Computed values

At the PBEsol level, a neutral vacant S site (next to 3 Ti) in trigonal TiSnS4 (P-3m1, #164) (24-atom cell, from the pure elements) (remark: doubtful: it includes the strain energy of another functional's geometry) shows a defect formation enthalpy ΔHf of 2.53 eV.
According to PET-OMAD-S (machine-learned potential), a neutral vacant Si site (site 1 of 5) in trigonal CSi5 (P3m1, #156) (24-atom cell, Si-rich) has a defect formation enthalpy ΔHf of 2.10 eV.
At the PBE level, a neutral vacant S site (next to 3 W) in trigonal TaWS2Se2 (P3m1, #156) (24-atom cell, from the pure elements) (remark: doubtful: it includes the strain energy of another functional's geometry) shows a defect formation enthalpy ΔHf of 3.45 eV.
At the r2SCAN+D3(BJ) level, a neutral Al vacancy in Ag2AlGaTe4 (I-4) (32-atom cell, from the pure elements) (remark: doubtful: it includes the strain energy of another functional's geometry) shows a defect formation enthalpy ΔHf of 3.22 eV.
At the PBE+D3 level, a neutral vacant S site (site 3 of 3) in monoclinic diarsenic trisulfide (C2/m, #12) (30-atom cell, As-rich) (remark: doubtful: it includes the strain energy of another functional's geometry) shows a defect formation enthalpy ΔHf of 0.92 eV.
At the PBEsol+D3(BJ) level, a neutral Sb-on-Al antisite defect (next to 3 As and 1 Sb) in triclinic In4Al2As3Sb3 (P1, #1) (24-atom cell, from the pure elements) (remark: doubtful: it includes the strain energy of another functional's geometry) shows a defect formation enthalpy ΔHf of 1.28 eV.
At the r2SCAN level, a neutral vacant Ge site in rhombohedral Ru4GeSi3 (R3, #146) (32-atom cell, from the pure elements) (remark: doubtful: it includes the strain energy of another functional's geometry) shows a defect formation enthalpy ΔHf of 2.49 eV.
At the SevenNet-l3i5+D3(BJ) (machine-learned potential) level, a neutral vacant Al site in cubic AlIn3P4 (P-43m, #215) (32-atom cell, from the pure elements) shows a defect formation enthalpy ΔHf of 3.78 eV.
Experimentally, Li (bcc, Im-3m) has a vacancy formation energy of 0.48 eV. At the MEAM (force field) level, a neutral lattice vacancy in cubic metallic lithium (Im-3m, #229) (54-atom cell, from the pure elements) shows a defect formation enthalpy ΔHf of 0.45 eV.
At the PBE+D3 level, a neutral vacant O site in rutile stannic oxide (P4_2/mnm, #136) (24-atom cell, Sn-rich) (remark: doubtful: it includes the strain energy of another functional's geometry) shows a defect formation enthalpy ΔHf of 1.42 eV.
At the PBE level, neutral interstitial Cu in cubic Na3LiI4 (P-43m, #215) (32-atom cell, from the pure elements) shows a defect formation enthalpy ΔHf of 2.85 eV.
According to PET-OMat-S (machine-learned potential), a neutral vacant vanadium site in trigonal Zr2VN3 (P-3m1, #164) (24-atom cell, from the pure elements) has a defect formation enthalpy ΔHf of 1.44 eV.